Simulation summary

a Σ9(114) grain boundary in Mo with O in hole 3 and O for its roomy atom and O for its tight atom was studied in r2SCAN meta-GGA, where its segregation energy per defect equals -2.30 eV, its boundary energy equals -3.13 J/m², its excess volume equals 1.15 Å and its specific resistance equals 1.663 fΩ m².
Within r2SCAN meta-GGA, the Σ3(112) GB in Mo with one vacancy at the large-volume site and one at the small-volume site, in a 4× supercell is found to have a segregation energy per defect of -0.374 eV, a boundary energy of 2.43 J/m², an excess volume of 0.560 Å and a specific resistance of 0.8781 fΩ m².
Within PET-MAD (a learned potential, grain ang: 16, relaxed ang: 12), a Σ5(210) copper grain boundary with sulfur segregated to interstitial site 1 in a 2-fold supercell is found to have a segregation energy per defect of -0.805 eV, a boundary energy of 0.53 J/m² and an excess volume of 0.791 Å.
Within r2SCAN meta-GGA, a (10-11) grain boundary in Ru with Cl for its tight atom is found to have a segregation energy per defect of -1.84 eV, an excess volume of 1.06 Å and a specific resistance of 0.7223 fΩ m².
a (202̄1) grain boundary in Ru with O at interstitial site 1, H at interstitial site 3 and substitutional F at the expanded site was studied in PET-MAD (a learned potential), where its segregation energy per defect equals -1.16 eV and its excess volume equals 1.01 Å.
Within r2SCAN (relaxing), a Σ17(410) grain boundary in Cu with C at interstitial site 3 and S at the tight substitutional site is found to have a segregation energy per defect of -0.901 eV, a boundary energy of -0.0915 J/m², an excess volume of 1.03 Å and a specific resistance of 0.7355 fΩ m².
a Σ5(210) boundary in Cu with C segregated interstitially at positions 1, 2 and 3 was studied in PET-MAD (a learned potential), where its segregation energy per defect equals -0.701 eV, its boundary energy equals -1.39 J/m² and its excess volume equals 1.61 Å.
a Σ3(112) grain boundary in Mo with C in hole 1 and S in hole 2, in a 2-fold cell was studied in PET-MAD (a learned potential), where its segregation energy per defect equals -0.61 eV, its boundary energy equals -0.217 J/m² and its excess volume equals 0.870 Å.